Simulation summary

LiOsO3 in R-3c; RPBE; N(E) within ~0.2 eV of E_F: 0.537 states/eV per atom
IrCo3 in P-6m2, +1% (0001) biaxial strain; revTPSS; N(E) within ~0.2 eV of E_F: 1.109 states/eV per atom; mean carrier speed at the Fermi energy: 2.822 10⁵ m/s; spin polarization near the Fermi level: -18.95 %; maximum site-projected spin moment: 1.731 μ_B
Fe4CoPt5 in P4/mmm; AM05; N(E) within ~0.2 eV of E_F: 0.778 states/eV per atom; spin polarization near the Fermi level: -45.37 %; maximum site-projected spin moment: 2.843 μ_B
CoNiSi4 in R-3m, at 2.5 GPa; r2SCAN; N(E) within ~0.2 eV of E_F: 0.163 states/eV per atom